First-principles data

Compound	Theory	Result
Al(111) on HfSiO4(100) (zircon structure)	r²SCAN+rVV10	spacing 1.95 Å
Pbam Ti9Se2(010) on Pa-3 SrN2O6(100)	r²SCAN+rVV10	shortest distance across 1.74 Å; interface dipole -0.62 eV